Calculated properties

With r2SCAN meta-GGA, we obtain for a Zn interstitial defect in Al2O3 glass (averaged over sites) (remark: the same calculation in HSE06 failed its lab check; a learned potential made the glass) a double donor level (+1/+2) above Ev of 2.77 eV, a donor level (0/+1) above Ev of 2.42 eV and a transition level (0/+2) above Ev of 2.59 eV.
With HSE06 hybrid DFT, we obtain for a H interstitial defect in Hf2Si2N2O5 glass (averaged over sites) (remark: this method failed its lab check in oxides; a learned potential made the glass; the carrier often lies away from the defect) a donor level (0/+1) above Ev of 3.61 eV, a donor level (0/+1) below Ec of 0.78 eV, an acceptor level (-1/0) above Ev of 2.19 eV and an acceptor level (-1/0) below Ec of 2.20 eV.
With r2SCAN meta-GGA, we obtain for substitutional Al on the Si site in SiO2 glass (averaged over sites) (remark: the same calculation in HSE06 failed its lab check; a learned potential made the glass) an acceptor level (-1/0) above Ev of 1.15 eV.
With HSE06 hybrid DFT, we obtain for the O self-interstitial in InGaZnO4 glass (averaged over sites) (remark: this method failed its lab check; a learned potential made the glass) a transition level (-2/0) above Ev of 1.74 eV and a transition level (-2/0) below Ec of 0.95 eV.
With r2SCAN meta-GGA, we obtain for interstitial Na in amorphous LaAlO3 (mean over sites) (remark: the same calculation in HSE06 failed its lab check; a learned potential made the glass) a donor level (0/+1) above Ev of 3.90 eV.
With HSE06 hybrid DFT, we obtain for holes trapped by the film itself in amorphous Y2O3 (mean over sites) (remark: this method failed its lab check; a learned potential made the glass) a double donor level (+1/+2) above Ev of 1.52 eV, a double donor level (+1/+2) below Ec of 3.67 eV, a donor level (0/+1) above Ev of 0.88 eV, a donor level (0/+1) below Ec of 4.32 eV, a transition level (0/+2) above Ev of 1.20 eV and a transition level (0/+2) below Ec of 4.00 eV.
Calculations on a missing O atom in Al3NO3 glass (averaged over sites) with HSE06 hybrid DFT (remark: this method failed its lab check in oxides; a learned potential made the glass) yield a double donor level (+1/+2) above Ev of 3.43 eV, a double donor level (+1/+2) below Ec of 1.14 eV, a donor level (0/+1) above Ev of 2.53 eV, a donor level (0/+1) below Ec of 2.04 eV, a transition level (0/+2) above Ev of 2.98 eV and a transition level (0/+2) below Ec of 1.59 eV.
Calculations on a missing Ti atom in TiO2 glass (averaged over sites) with r2SCAN meta-GGA (remark: the same calculation in HSE06 failed its lab check; a learned potential made the glass) yield a triple acceptor level (-3/-2) above Ev of 1.77 eV, a transition level (-4/-3) above Ev of 0.76 eV and a transition level (-4/-2) above Ev of 1.26 eV.
With HSE06 hybrid DFT, we obtain for substitutional Bi on the Al site in Al2HfO5 glass (averaged over sites) (remark: this method failed its lab check; a learned potential made the glass) a transition level (0/+2) above Ev of 1.67 eV and a transition level (0/+2) below Ec of 4.06 eV.
With HSE06 hybrid DFT, we obtain for substitutional Al on the Si site in Si2N2O glass (averaged over sites) (remark: this method failed its lab check in oxides; a learned potential made the glass; the carrier often lies away from the defect) an acceptor level (-1/0) above Ev of 0.91 eV and an acceptor level (-1/0) below Ec of 3.77 eV.